First-principles data

ordered Ge0.3125Si0.6875 [Pm], -1% (010) biaxial strain / DFT-PBE / ΔE vs. the undeformed cell: 2.818 meV per atom / average of the two in-plane principal stresses (tension taken as positive): -2.011 GPa
ordered TiGe0.5Si1.5 [C222], +1.5% uniaxial deformation along [001], cell otherwise fixed / DFT-PBE / ΔE vs. the undeformed cell: 3.504 meV per atom / uniaxial tensile stress (negative in compression): 5.209 GPa